Relaxed structures from a DFT study of Zn on Ga's site at the Ga core of the perfect 60° dislocation in GaAs (F-43m)

They can include metastable forms and reference structures, such as a clean host or a free molecule. Learned potentials proposed many of the starting structures, and made any amorphous part.

The defect in the dipole's cell (As288Ga287Zn), relaxed in r2SCAN:
576
Lattice="18.9511 -19.7375 -0.8986 22.6495 19.7375 0.508 0 0 16.0337" pbc="T T T"
As 24.829 -0.434 -0.23
As 23.011 -3.709 0.01
Ga 18.337 -2.878 -0.006
Ga 25.319 -2.874 0.012
Ga 23.183 -6.173 0.138
As 16.098 -3.751 0.083
As 20.643 -16.862 0.211
Ga 23.022 -16.025 0.206
As 23.19 -13.559 0.236
Ga 25.555 -12.764 0.25
As 25.609 -10.274 0.228
Ga 20.929 -9.453 0.221
As 20.874 -6.992 0.161
As 27.961 -6.919 0.2
Ga 16.269 -6.192 0.222
As 30.344 -3.434 0.171
Ga 16.119 -16.039 0.268
As 16.277 -13.583 0.329
Ga 18.58 -12.743 0.266
As 18.624 -10.285 0.267
Ga 27.956 -9.435 0.266
Ga 30.307 -5.984 0.259
Ga 14.071 -9.479 0.387
As 14.012 -7.056 0.39
Ga 11.644 -3.014 0.412
As 11.138 -0.64 0.382
As 11.786 -10.286 0.515
Ga 32.914 -2.757 0.474
Ga 9.475 -6.366 0.621
As 7.162 -7.048 0.726
As 9.471 -3.984 0.746
As 40.425 -0.437 0.665
As 33.509 -0.32 0.737
Ga 35.913 0.436 0.689
As 36.46 2.865 0.84
Ga 5.168 -2.854 0.877
Ga 1.192 0.439 1.049
Ga 32.14 3.975 1.014
Ga 34.445 7.045 0.964
As 5.705 -0.438 1.073
Ga 8.13 0.334 1.067
As 8.821 2.746 1.137
As 32.131 6.364 1.068
As 29.905 3.111 1.151
As 11.316 6.006 1.248
Ga 27.566 7.073 1.242
Ga 29.815 10.282 1.166
Ga 11.357 3.456 1.264
Ga 13.652 6.931 1.324
As 13.658 9.45 1.27
As 27.524 9.494 1.259
Ga 16.005 10.273 1.35
Ga 25.331 13.589 1.34
Ga 25.454 3.738 1.415
As 18.407 6.152 1.407
As 25.317 6.184 1.355
Ga 20.713 6.982 1.404
As 20.67 9.444 1.375
Ga 22.974 10.281 1.351
As 23.028 12.738 1.38
As 16.067 12.755 1.353
Ga 18.423 13.56 1.398
As 25.503 16.041 1.42
As 14.446 -0.539 1.544
As 16.255 2.837 1.462
As 23.216 2.858 1.507
Ga 18.559 3.687 1.492
As 18.627 16.024 1.457
Ga 20.993 16.861 1.468
As 21.368 -0.44 1.749
Ga 16.678 0.389 1.667
Ga 23.628 0.418 1.732
As 28.28 -0.362 1.771
As 19.517 -3.715 2.021
Ga 21.796 -2.882 1.984
As 26.607 -3.657 2.058
Ga 14.931 -2.924 2.068
Ga 28.961 -2.78 2.105
Ga 30.278 0.898 2.061
Ga 19.533 -16.025 2.223
Ga 22.04 -12.734 2.24
As 22.094 -10.268 2.228
Ga 24.426 -9.453 2.222
As 17.421 -7.012 2.226
As 24.391 -6.977 2.158
Ga 19.7 -6.171 2.156
Ga 26.721 -6.137 2.18
As 17.198 -16.885 2.261
As 19.71 -13.565 2.264
Ga 15.182 -12.731 2.347
As 29.121 -10.315 2.29
Ga 17.485 -9.46 2.276
As 31.479 -6.884 2.3
As 15.2 -10.295 2.377
Ga 12.871 -6.262 2.411
As 12.748 -3.85 2.397
Ga 10.64 -9.519 2.541
Ga 33.86 -6.121 2.45
As 34.02 -3.637 2.509
As 10.614 -7.12 2.599
Ga 36.454 -2.868 2.568
As 36.97 -0.432 2.689
Ga 39.347 0.416 2.678
Ga 6.074 -6.205 2.754
Ga 8.46 -3.09 2.792
Ga 32.581 0.724 2.78
As 6.159 -3.774 2.856
Ga 35.463 3.787 2.862
As 35.54 6.211 2.947
As 2.269 -0.415 3.048
As 33.172 3.085 2.985
As 9.046 -0.723 3.094
Ga 4.645 0.438 3.076
As 5.203 2.865 3.107
Ga 7.652 3.623 3.136
Ga 30.997 7.119 3.094
As 30.965 9.52 3.15
Ga 28.767 3.902 3.172
As 7.761 6.114 3.16
As 28.719 6.31 3.232
Ga 10.141 6.895 3.231
As 12.669 2.708 3.307
As 24.114 9.454 3.348
Ga 12.492 10.325 3.254
Ga 26.395 10.304 3.279
As 26.427 12.741 3.328
Ga 13.147 0.24 3.426
As 26.603 2.909 3.427
Ga 14.99 3.64 3.422
As 14.88 6.125 3.352
As 21.885 6.158 3.413
Ga 17.209 6.965 3.398
Ga 24.165 7.004 3.363
As 17.182 9.44 3.362
Ga 19.51 10.263 3.38
As 19.574 12.729 3.398
Ga 21.901 13.564 3.394
Ga 24.433 16.889 3.441
As 19.769 2.856 3.521
Ga 22.046 3.701 3.495
As 22.101 16.023 3.461
As 17.9 -0.443 3.718
Ga 20.164 0.41 3.712
Ga 27.055 0.49 3.727
As 24.83 -0.435 3.779
As 23.017 -3.708 4.017
Ga 18.335 -2.878 4.002
Ga 25.328 -2.874 4.02
Ga 23.184 -6.172 4.146
As 16.097 -3.752 4.091
As 20.643 -16.861 4.22
Ga 23.023 -16.025 4.215
As 23.19 -13.558 4.244
As 25.609 -10.274 4.237
Ga 20.929 -9.453 4.23
As 20.875 -6.991 4.169
As 27.961 -6.919 4.211
Ga 16.269 -6.193 4.23
As 30.339 -3.436 4.193
Ga 16.12 -16.04 4.278
As 16.276 -13.583 4.338
Ga 25.555 -12.764 4.259
Ga 18.58 -12.743 4.275
As 18.625 -10.285 4.276
Ga 27.957 -9.437 4.276
Ga 30.308 -5.991 4.276
Ga 14.07 -9.481 4.395
As 14.012 -7.057 4.398
Ga 11.644 -3.014 4.421
As 11.138 -0.64 4.391
As 11.785 -10.289 4.523
Ga 32.883 -2.744 4.501
Ga 9.474 -6.366 4.63
As 7.162 -7.046 4.735
As 40.424 -0.437 4.676
Ga 35.91 0.438 4.705
As 9.47 -3.984 4.755
As 33.5 -0.319 4.751
As 36.459 2.866 4.85
Ga 5.171 -2.855 4.886
Ga 32.141 3.966 5.02
Ga 34.445 7.042 4.972
As 5.707 -0.438 5.082
Ga 8.13 0.334 5.076
Ga 1.193 0.439 5.058
As 8.821 2.745 5.146
As 32.131 6.357 5.074
As 29.905 3.107 5.159
Ga 29.814 10.284 5.175
Ga 11.358 3.455 5.273
As 11.316 6.005 5.257
Ga 13.653 6.927 5.333
Ga 27.565 7.073 5.253
As 13.659 9.446 5.281
As 27.523 9.494 5.269
Ga 25.332 13.588 5.349
Ga 25.454 3.737 5.427
As 18.408 6.149 5.416
As 25.316 6.184 5.364
Ga 20.714 6.98 5.413
As 20.672 9.442 5.385
Ga 16.005 10.271 5.356
Ga 22.975 10.279 5.36
As 23.03 12.737 5.389
As 16.066 12.758 5.361
Ga 18.425 13.556 5.405
As 25.506 16.041 5.43
As 16.254 2.836 5.47
As 23.216 2.857 5.516
Ga 18.559 3.684 5.501
As 18.625 16.021 5.468
Ga 20.996 16.861 5.475
As 14.446 -0.54 5.552
Ga 16.677 0.388 5.675
Ga 23.629 0.417 5.743
As 21.368 -0.44 5.757
As 28.28 -0.365 5.785
As 19.517 -3.715 6.027
Ga 21.796 -2.883 5.989
As 26.607 -3.658 6.068
Ga 14.931 -2.924 6.076
Ga 28.961 -2.781 6.137
Ga 30.275 0.897 6.083
Ga 19.532 -16.025 6.231
Ga 22.039 -12.734 6.249
As 22.094 -10.268 6.236
Ga 24.426 -9.453 6.231
As 17.421 -7.013 6.234
As 24.391 -6.977 6.166
Ga 19.7 -6.171 6.164
Ga 26.721 -6.138 6.192
As 17.197 -16.886 6.271
As 19.71 -13.566 6.272
As 29.12 -10.316 6.3
Ga 17.485 -9.46 6.284
As 31.479 -6.886 6.315
Ga 15.181 -12.731 6.356
As 15.2 -10.295 6.385
Ga 12.871 -6.263 6.419
As 12.748 -3.85 6.405
Ga 10.64 -9.52 6.549
Ga 33.859 -6.123 6.462
As 34.016 -3.638 6.508
As 10.614 -7.121 6.607
Ga 36.451 -2.868 6.58
As 36.964 -0.433 6.703
Ga 39.343 0.415 6.689
Ga 6.074 -6.205 6.764
Ga 8.46 -3.09 6.801
Ga 32.576 0.723 6.807
As 6.159 -3.774 6.866
Ga 35.463 3.786 6.875
As 33.172 3.084 6.994
As 35.54 6.21 6.956
As 9.046 -0.723 7.103
As 2.268 -0.415 7.056
Ga 4.645 0.438 7.085
As 5.203 2.864 7.116
Ga 7.652 3.623 7.145
Ga 30.997 7.117 7.1
Ga 28.77 3.898 7.185
As 7.76 6.114 7.169
As 28.72 6.307 7.24
Ga 10.14 6.894 7.24
As 30.965 9.519 7.156
As 12.669 2.708 7.316
Ga 12.491 10.324 7.265
Ga 26.395 10.305 7.289
As 26.427 12.741 7.338
Ga 13.147 0.239 7.435
As 26.604 2.906 7.437
Ga 14.99 3.639 7.431
As 14.88 6.124 7.362
As 21.885 6.157 7.423
Ga 17.209 6.965 7.405
Ga 24.164 7.004 7.372
As 17.183 9.439 7.368
As 24.114 9.454 7.357
Ga 19.51 10.263 7.388
As 19.574 12.728 7.407
Ga 21.901 13.563 7.402
Ga 24.432 16.888 7.448
As 19.769 2.856 7.531
Ga 22.046 3.701 7.505
As 22.101 16.022 7.469
As 17.901 -0.443 7.727
Ga 20.164 0.409 7.721
Ga 27.059 0.488 7.745
As 24.83 -0.435 7.789
As 23.012 -3.709 8.022
Ga 18.337 -2.878 8.01
Ga 25.32 -2.876 8.027
As 16.098 -3.751 8.099
As 20.642 -16.862 8.228
Ga 23.021 -16.026 8.223
As 25.608 -10.275 8.246
Ga 20.928 -9.454 8.238
As 20.873 -6.992 8.176
As 27.96 -6.921 8.221
Ga 16.269 -6.193 8.238
Ga 23.182 -6.173 8.154
As 30.338 -3.436 8.212
Ga 16.118 -16.04 8.288
As 16.276 -13.584 8.347
As 23.189 -13.559 8.253
Ga 25.554 -12.765 8.267
Ga 18.579 -12.743 8.284
As 18.624 -10.286 8.284
Ga 27.955 -9.437 8.286
Ga 30.306 -5.987 8.291
Ga 14.07 -9.48 8.403
As 14.012 -7.057 8.406
Ga 11.645 -3.014 8.43
As 11.138 -0.641 8.399
As 11.786 -10.288 8.531
Ga 32.906 -2.763 8.529
Ga 9.475 -6.367 8.638
As 7.162 -7.048 8.744
As 40.422 -0.438 8.685
Ga 35.903 0.435 8.724
As 9.471 -3.984 8.764
As 33.496 -0.322 8.772
Ga 5.168 -2.855 8.895
As 36.458 2.864 8.86
Ga 32.138 3.97 9.026
Ga 34.444 7.042 8.981
As 5.705 -0.438 9.091
Ga 8.129 0.334 9.085
Ga 1.19 0.439 9.066
As 32.13 6.359 9.08
As 8.821 2.745 9.155
As 29.909 3.093 9.168
Ga 29.815 10.282 9.183
Ga 11.357 3.455 9.281
As 11.316 6.004 9.266
Ga 13.652 6.929 9.342
Ga 27.566 7.073 9.261
As 13.658 9.447 9.292
As 27.524 9.494 9.277
Ga 25.454 3.738 9.434
As 18.407 6.152 9.425
As 25.317 6.184 9.372
Ga 20.713 6.982 9.421
As 20.67 9.443 9.394
Ga 16.005 10.271 9.361
Ga 22.974 10.28 9.369
As 23.028 12.738 9.398
As 16.067 12.752 9.368
Ga 18.422 13.559 9.411
Ga 25.33 13.589 9.358
As 25.503 16.041 9.439
As 16.254 2.836 9.479
As 23.216 2.857 9.524
Ga 18.559 3.687 9.51
As 18.624 16.023 9.478
Ga 20.991 16.86 9.481
As 14.447 -0.539 9.561
Ga 16.678 0.389 9.684
As 21.367 -0.44 9.766
As 28.288 -0.372 9.794
Ga 23.629 0.416 9.751
As 19.517 -3.715 10.036
Ga 21.796 -2.883 9.998
As 26.592 -3.661 10.069
Ga 14.932 -2.924 10.085
Ga 30.291 0.885 10.109
Ga 19.53 -16.027 10.24
As 22.092 -10.27 10.244
Ga 24.423 -9.455 10.239
As 17.421 -7.012 10.243
As 24.386 -6.98 10.174
Ga 19.7 -6.171 10.173
Ga 26.714 -6.14 10.2
Ga 28.944 -2.802 10.16
As 17.196 -16.89 10.279
As 19.709 -13.567 10.281
Ga 22.038 -12.736 10.257
As 29.121 -10.315 10.309
Ga 17.485 -9.459 10.293
As 31.481 -6.878 10.326
Ga 15.182 -12.729 10.364
As 15.201 -10.294 10.393
Ga 12.871 -6.263 10.427
As 12.748 -3.85 10.414
Ga 33.865 -6.092 10.457
As 33.999 -3.634 10.542
Ga 10.64 -9.52 10.558
As 10.614 -7.121 10.616
Ga 36.411 -2.878 10.578
As 36.959 -0.44 10.717
Ga 39.332 0.41 10.696
Ga 6.074 -6.206 10.772
Ga 8.46 -3.09 10.809
Ga 32.596 0.727 10.848
As 6.159 -3.775 10.874
Ga 35.463 3.79 10.884
As 33.172 3.094 10.998
As 35.541 6.213 10.964
As 9.046 -0.723 11.111
As 2.266 -0.415 11.064
Ga 4.643 0.437 11.093
As 5.202 2.864 11.124
Ga 30.997 7.116 11.109
Ga 7.651 3.623 11.153
Ga 28.773 3.896 11.188
As 7.76 6.114 11.177
As 28.721 6.306 11.247
Ga 10.14 6.896 11.249
As 30.965 9.518 11.165
As 12.669 2.709 11.325
Ga 12.49 10.335 11.273
Ga 26.395 10.305 11.297
As 26.426 12.741 11.346
Ga 13.148 0.24 11.443
As 26.605 2.908 11.443
Ga 14.99 3.641 11.44
As 14.879 6.126 11.371
As 21.885 6.158 11.431
Ga 17.208 6.97 11.415
Ga 24.164 7.005 11.38
As 17.179 9.446 11.379
As 24.114 9.455 11.366
Ga 19.507 10.267 11.397
As 19.569 12.732 11.416
Ga 21.896 13.565 11.411
As 19.769 2.857 11.539
Ga 22.046 3.701 11.512
As 22.094 16.024 11.479
Ga 24.427 16.889 11.458
As 17.901 -0.443 11.735
Ga 20.164 0.41 11.729
Ga 27.06 0.489 11.744
As 24.832 -0.435 11.796
As 23.012 -3.709 12.033
Ga 18.337 -2.878 12.019
Ga 25.321 -2.876 12.035
As 16.098 -3.751 12.108
As 20.641 -16.863 12.236
Ga 23.02 -16.027 12.232
Ga 20.929 -9.453 12.246
As 20.874 -6.992 12.186
As 27.954 -6.927 12.226
Ga 16.269 -6.192 12.247
Ga 23.182 -6.173 12.163
As 30.323 -3.434 12.196
Ga 16.119 -16.037 12.295
As 23.188 -13.56 12.261
Ga 25.552 -12.766 12.275
Ga 18.58 -12.742 12.292
As 18.625 -10.285 12.292
As 25.605 -10.278 12.254
Ga 27.951 -9.438 12.293
Ga 30.285 -5.962 12.286
As 16.278 -13.581 12.355
Ga 14.07 -9.48 12.412
As 14.012 -7.057 12.415
Ga 11.645 -3.014 12.438
As 11.138 -0.64 12.407
As 11.786 -10.288 12.54
Zn 32.841 -2.749 12.512
Ga 9.475 -6.367 12.647
As 40.42 -0.438 12.691
Ga 35.881 0.45 12.727
As 7.162 -7.048 12.752
As 9.471 -3.984 12.772
As 33.529 -0.342 12.785
Ga 5.168 -2.855 12.903
As 36.465 2.87 12.869
Ga 32.141 3.969 13.036
Ga 34.445 7.043 12.989
As 5.705 -0.438 13.099
Ga 8.129 0.334 13.093
Ga 1.187 0.438 13.073
As 32.131 6.359 13.091
As 8.821 2.746 13.163
As 29.909 3.097 13.175
Ga 29.815 10.282 13.191
Ga 11.358 3.457 13.29
As 11.316 6.006 13.274
Ga 27.566 7.072 13.268
As 13.658 9.452 13.298
As 27.524 9.494 13.285
Ga 25.454 3.738 13.44
As 18.407 6.152 13.433
As 25.317 6.185 13.38
Ga 13.652 6.933 13.35
Ga 20.713 6.983 13.429
As 20.669 9.445 13.401
Ga 16.002 10.287 13.373
Ga 22.973 10.281 13.377
As 23.027 12.739 13.406
As 16.057 12.771 13.379
Ga 18.415 13.565 13.421
Ga 25.33 13.589 13.366
As 25.503 16.041 13.447
As 16.255 2.837 13.487
As 23.216 2.857 13.532
Ga 18.559 3.687 13.517
As 18.607 16.028 13.483
Ga 20.977 16.86 13.49
As 14.447 -0.539 13.569
Ga 16.678 0.389 13.692
As 21.368 -0.44 13.774
As 28.286 -0.365 13.796
Ga 23.629 0.417 13.756
As 19.518 -3.715 14.046
Ga 21.796 -2.882 14.007
As 26.59 -3.66 14.088
Ga 14.932 -2.924 14.093
Ga 28.942 -2.796 14.115
Ga 30.295 0.884 14.102
Ga 19.531 -16.027 14.248
Ga 24.423 -9.455 14.247
As 24.387 -6.98 14.184
Ga 19.701 -6.171 14.182
Ga 26.716 -6.14 14.204
As 17.198 -16.888 14.286
As 19.709 -13.566 14.289
Ga 22.039 -12.736 14.266
As 22.092 -10.27 14.253
As 29.122 -10.313 14.315
Ga 17.486 -9.459 14.301
As 17.421 -7.012 14.252
As 31.482 -6.871 14.318
Ga 15.183 -12.728 14.372
As 15.201 -10.293 14.402
Ga 12.872 -6.263 14.436
As 12.748 -3.85 14.422
Ga 33.865 -6.085 14.487
As 34.009 -3.62 14.504
Ga 10.64 -9.52 14.566
As 10.614 -7.121 14.624
Ga 36.417 -2.877 14.602
As 36.968 -0.438 14.709
Ga 39.338 0.412 14.704
Ga 6.074 -6.206 14.78
Ga 8.46 -3.09 14.817
Ga 32.612 0.736 14.792
As 6.159 -3.775 14.882
Ga 35.463 3.792 14.889
As 33.172 3.098 15.017
As 35.542 6.215 14.974
As 9.046 -0.723 15.119
As 2.267 -0.415 15.072
Ga 4.643 0.438 15.101
As 5.202 2.864 15.132
Ga 30.998 7.116 15.117
Ga 7.651 3.623 15.161
Ga 28.77 3.898 15.192
As 7.761 6.114 15.185
As 30.965 9.518 15.174
As 12.669 2.709 15.333
As 28.72 6.307 15.255
Ga 10.141 6.897 15.257
Ga 12.49 10.34 15.278
Ga 26.395 10.305 15.304
Ga 14.99 3.641 15.448
As 14.88 6.126 15.378
As 21.885 6.158 15.438
Ga 17.208 6.971 15.422
Ga 24.164 7.005 15.388
As 17.179 9.446 15.385
As 24.114 9.455 15.373
Ga 19.507 10.267 15.405
As 19.569 12.733 15.422
As 26.426 12.741 15.354
Ga 21.897 13.565 15.419
Ga 13.147 0.24 15.451
As 19.769 2.857 15.547
As 26.604 2.909 15.451
Ga 22.046 3.701 15.52
As 22.094 16.024 15.484
Ga 24.427 16.889 15.464
As 17.901 -0.443 15.744
Ga 20.164 0.41 15.738
Ga 27.056 0.489 15.744
